Computed values

Q: What does r2SCAN give for Ba1 Ca4 Sb4 Sr3 [Amm2]?
A: The formation energy is -1.12 eV/atom.